r²SCAN, Reuss's bound at 300 K predicts that Co2FeSi in #225 has a r2SCAN Reuss-averaged bulk modulus at 300 K of 217.6 GPa. r²SCAN, Reuss's bound at 300 K gives orthorhombic beryllium silicon nitride a r2SCAN Reuss-averaged bulk modulus at 300 K of 227.3 GPa. r²SCAN, Reuss's bound at 300 K gives Fe7Ga in I4/mmm a r2SCAN Reuss-averaged bulk modulus at 300 K of 155.8 GPa. r²SCAN+rVV10, Reuss's bound at 300 K gives Al2Te2Se in Imm2 a r2SCAN Reuss-averaged bulk modulus at 300 K of 27.3 GPa.